formula, space group, functional, remark, result
ordered In0.25Ga0.25Al0.5P, "P-4m2, No. 115", PET-OMAD-S (machine-learned potential), -, elastic constant C44 48.65 GPa; Poisson's ratio (Hill average) 0.288; Vickers hardness (empirical estimate) 5.705 GPa; longitudinal speed of sound in a polycrystal 6.025 km/s; transverse speed of sound in a polycrystal 3.287 km/s; elastic Debye temperature 392.4 K
Y3PdZn3Si2, "P-62m, No. 189", PET-OMat-S (machine-learned potential), -, elastic constant C44 67.70 GPa; Poisson's ratio (Hill average) 0.255; longitudinal speed of sound in a polycrystal 5.011 km/s; transverse speed of sound in a polycrystal 2.873 km/s; elastic Debye temperature 353.6 K
TiCu2Zn, Fm-3m, PBEsol, -, elastic constant C44 108.0 GPa; Poisson's ratio (Hill average) 0.326
CoGeSi, "F-43m, No. 216", N12, -, elastic constant C44 57.03 GPa; Poisson's ratio (Hill average) 0.361; longitudinal speed of sound in a polycrystal 5.883 km/s; transverse speed of sound in a polycrystal 2.746 km/s; elastic Debye temperature 388.2 K
Y3Ru2Zn, "P4/mmm, No. 123", PET-OMat-S (machine-learned potential), -, elastic constant C44 28.31 GPa; Poisson's ratio (Hill average) 0.330; longitudinal speed of sound in a polycrystal 4.189 km/s; transverse speed of sound in a polycrystal 2.110 km/s; elastic Debye temperature 255.5 K
Ba2ScO3Cl, "P4/nmm, No. 129", MACE-MPA-0 (machine-learned potential), -, elastic constant C44 29.00 GPa; Poisson's ratio (Hill average) 0.268; longitudinal speed of sound in a polycrystal 4.716 km/s; transverse speed of sound in a polycrystal 2.654 km/s; elastic Debye temperature 326.1 K
MgAl2Se4, "P-42m, No. 111", PET-MAD-S 1.6+D3(BJ) (machine-learned potential), -, elastic constant C44 29.01 GPa; Poisson's ratio (Hill average) 0.276
BaFe2O6, P-31m, PBEsol, not the ground state, elastic constant C44 35.62 GPa; highest zone-centre vibration of the computed cell 658.3 cm⁻¹; largest spin moment on one atom 2.163 μB; Poisson's ratio (Hill average) 0.332; longitudinal speed of sound in a polycrystal 5.755 km/s; transverse speed of sound in a polycrystal 2.887 km/s
CaAs2S4, "R-3m, No. 166", SevenNet-l3i5+D3(BJ) (machine-learned potential), -, elastic constant C44 28.80 GPa; Poisson's ratio (Hill average) 0.315
TaAgCu2, P4/mmm, PET-OMat-S (machine-learned potential), -, elastic constant C44 70.08 GPa; Poisson's ratio (Hill average) 0.362; longitudinal speed of sound in a polycrystal 4.116 km/s; transverse speed of sound in a polycrystal 1.917 km/s; elastic Debye temperature 260.4 K
GaAl4PSb4, R3m, MACE-MPA-0 (machine-learned potential), -, elastic constant C44 23.72 GPa; Poisson's ratio (Hill average) 0.300; Vickers hardness (empirical estimate) 3.978 GPa; longitudinal speed of sound in a polycrystal 4.708 km/s; transverse speed of sound in a polycrystal 2.518 km/s; elastic Debye temperature 276.4 K
InBiTe2, "R3m, No. 160", PBEsol, -, elastic constant C44 21.20 GPa; Poisson's ratio (Hill average) 0.289; longitudinal speed of sound in a polycrystal 2.676 km/s; transverse speed of sound in a polycrystal 1.458 km/s; elastic Debye temperature 150.8 K
Cd5ZnS3Se3, "R3, No. 146", MACE-MPA-0 (machine-learned potential), -, elastic constant C44 13.30 GPa; Poisson's ratio (Hill average) 0.347; longitudinal speed of sound in a polycrystal 3.670 km/s; transverse speed of sound in a polycrystal 1.778 km/s; elastic Debye temperature 198.2 K
Be2Zn3S2Te3, "R3m, No. 160", PET-OMat-S (machine-learned potential), -, elastic constant C44 25.81 GPa; Poisson's ratio (Hill average) 0.294; longitudinal speed of sound in a polycrystal 4.330 km/s; transverse speed of sound in a polycrystal 2.340 km/s; elastic Debye temperature 272.7 K
Na3Au2Br, P4/mmm, MACE-MPA-0 (machine-learned potential), -, elastic constant C44 8.45 GPa; Poisson's ratio (Hill average) 0.290; longitudinal speed of sound in a polycrystal 2.449 km/s; transverse speed of sound in a polycrystal 1.332 km/s; elastic Debye temperature 154.6 K
AsSeCl, "P3m1, No. 156", PET-OMat-S+D3(BJ) (machine-learned potential), -, elastic constant C44 7.56 GPa; Poisson's ratio (Hill average) 0.253